Computed values

Formula  Symmetry  Theory  Mean hole mass within the layers in r2SCAN [mₑ]
HfNI  Pmmn  derived from a calculation of effective masses (r²SCAN on HSE06+D3's structure, without spin-orbit coupling)  0.31
ScSI  Pmmn  r²SCAN  0.37
WMo2Te6  R3m  derived from a calculation of effective masses (r²SCAN on HSE06+D3's structure, without spin-orbit coupling)  1.44
InSbBr6  C2  r²SCAN  2.06
ZnHfSe3  Cmc21  derived from a calculation of effective masses (r²SCAN on HSE06+D3's structure, without spin-orbit coupling)  1.19
SiAsH  Cmc21  derived from a calculation of effective masses (r²SCAN on HSE06+D3's structure, without spin-orbit coupling)  1.13
ordered BiSI0.5Cl0.5  Pmm2  derived from a calculation of effective masses (r²SCAN on HSE06+D3's structure, without spin-orbit coupling)  0.67
YSBr  Pmmn  derived from a calculation of effective masses (r²SCAN on HSE06+D3's structure, without spin-orbit coupling)  0.40
Mg2P2Se6  R-3  derived from a calculation of effective masses (r²SCAN on HSE06+D3's structure, without spin-orbit coupling)  0.65
lanthanum sulfoiodide  R-3m  derived from a calculation of effective masses (r²SCAN on HSE06+D3's structure, without spin-orbit coupling)  1.21
ordered SnSe0.5S0.5  Pmc21  derived from a calculation of effective masses (r²SCAN on HSE06+D3's structure, without spin-orbit coupling)  0.27
Si4CH3Br  P3  derived from a calculation of effective masses (r²SCAN on HSE06+D3's structure, without spin-orbit coupling)  0.47
GaGeS  R-3m  derived from a calculation of effective masses (r²SCAN on HSE06+D3's structure, without spin-orbit coupling)  0.26